Calculated properties

| compound | symmetry | system | functional | result |
|---|---|---|---|---|
| Fe7Co | P4/mmm | - | vdW-DF2 | mean density of states in a window of roughly ±0.4 eV centred on EF 0.953 states/eV per atom; spin polarization near the Fermi level 13.19 %; largest single-site spin moment (m_max) 2.452 μ_B |
| YbVO4 | I41/amd | (100) surface, 3.5 Å film | r²SCAN | largest single-site spin moment (m_max) 0.892 μ_B |